We ran r²SCAN+rVV10 on Cs2OsCl5F (I4mm) and found that its cesium 5p occupation number per atom is 6.0, its mean energy of the filled cesium 5p states measured from the valence band edge is -7.56 eV, its osmium 5d occupation number per atom is 5.9, its mean energy of the filled osmium 5d states measured from the valence band edge is -3.60 eV, its chlorine 3p occupation number per atom is 5.5 and its mean energy of the filled chlorine 3p states measured from the valence band edge is -3.32 eV.
When MnRh₄Ga₅ (P4/mmm) is calculated with DFT (r2SCAN), the gallium 4p occupation number per atom is 2.1 and the occupied Ga 4p band center relative to the Fermi level is -4.63 eV.
When Ti6GaSn (Pm-3) is calculated with DFT (r2SCAN), the tin 5s occupation number per atom is 1.3, the occupied Sn 5s band center relative to the Fermi level is -8.34 eV, the tin 5p occupation number per atom is 3.3 and the occupied Sn 5p band center relative to the Fermi level is -3.07 eV.
We ran r²SCAN+U+rVV10 on NiSe₂O₅ (C2/c) and found that its nickel 3d occupation number per atom is 8.2, its mean energy of the filled nickel 3d states measured from the valence band edge is -3.03 eV, its selenium 4p occupation number per atom is 2.1, its mean energy of the filled selenium 4p states measured from the valence band edge is -5.21 eV, its oxygen 2p occupation number per atom is 4.9 and its mean energy of the filled oxygen 2p states measured from the valence band edge is -3.30 eV.
When ordered Mg₁.₅Hg₀.₅Pt (P4/mmm) is calculated with DFT (r2SCAN), the platinum 5d occupation number per atom is 9.4, the occupied Pt 5d band center relative to the Fermi level is -3.51 eV, the mercury 5d occupation number per atom is 9.9 and the occupied Hg 5d band center relative to the Fermi level is -8.03 eV.
When C₁₂H₃₆AgBiI₁₂N₄ (P-1) is calculated with r²SCAN+rVV10, the silver 4d occupation number per atom is 9.9, the mean energy of the filled silver 4d states measured from the valence band edge is -2.80 eV, the bismuth 6s occupation number per atom is 2.0, the mean energy of the filled bismuth 6s states measured from the valence band edge is -10.53 eV, the bismuth 6p occupation number per atom is 2.1 and the mean energy of the filled bismuth 6p states measured from the valence band edge is -3.35 eV.
We ran DFT (r2SCAN) on MgHf₂Pt₉ (P4/mmm) and found that its hafnium 5d occupation number per atom is 2.9, its occupied Hf 5d band center relative to the Fermi level is -3.80 eV, its platinum 5d occupation number per atom is 9.0 and its occupied Pt 5d band center relative to the Fermi level is -3.49 eV.
When Tl₃Ba₂USe₆ (C2/m) is calculated with r²SCAN+rVV10, the thallium 6s occupation number per atom is 1.9, the mean energy of the filled thallium 6s states measured from the valence band edge is -4.12 eV, the thallium 6p occupation number per atom is 1.0, the barium 5p occupation number per atom is 6.0, the mean energy of the filled barium 5p states measured from the valence band edge is -12.40 eV and the uranium 6d occupation number per atom is 2.7.
We ran DFT (r2SCAN) on NiAl₂ (I4/mmm) and found that its nickel 3d occupation number per atom is 8.9, its occupied Ni 3d band center relative to the Fermi level is -2.42 eV, its aluminum 3p occupation number per atom is 2.2 and its occupied Al 3p band center relative to the Fermi level is -3.52 eV.
When Sc₈PSe₃S₃ (R-3m) is calculated with DFT (r2SCAN), the sulfur 3p occupation number per atom is 4.7 and the occupied S 3p band center relative to the Fermi level is -5.71 eV.
When CaMgAu (Pnma) is calculated with DFT (r2SCAN), the gold 5d occupation number per atom is 9.8 and the occupied Au 5d band center relative to the Fermi level is -4.96 eV.
We ran DFT (r2SCAN) on La₄PN₂ (Cmcm) and found that its lanthanum 5d occupation number per atom is 1.8, its occupied La 5d band center relative to the Fermi level is -2.22 eV, its lanthanum 4f occupation number per atom is 0.2, its occupied La 4f band center relative to the Fermi level is -2.20 eV, its phosphorus 3p occupation number per atom is 3.7 and its occupied P 3p band center relative to the Fermi level is -2.74 eV.
We ran DFT (r2SCAN) on SrMg₂Ir (Cmcm) and found that its iridium 5d occupation number per atom is 8.9 and its occupied Ir 5d band center relative to the Fermi level is -1.99 eV.
We ran DFT (r2SCAN) on MnPdAs (P2₁/m) and found that its arsenic 4p occupation number per atom is 3.8 and its occupied As 4p band center relative to the Fermi level is -4.08 eV.
When U2Co3Si (P63/mmc) is calculated with DFT (r2SCAN), the uranium 6d occupation number per atom is 3.1, the occupied U 6d band center relative to the Fermi level is -3.03 eV, the uranium 5f occupation number per atom is 3.0, the occupied U 5f band center relative to the Fermi level is -1.19 eV, the cobalt 3d occupation number per atom is 7.8 and the occupied Co 3d band center relative to the Fermi level is -2.06 eV.
When NaSrBO3 (P21/c) is calculated with DFT (r2SCAN), the boron 2p occupation number per atom is 1.1, the mean energy of the filled boron 2p states measured from the valence band edge is -3.99 eV, the oxygen 2p occupation number per atom is 5.1 and the mean energy of the filled oxygen 2p states measured from the valence band edge is -2.29 eV.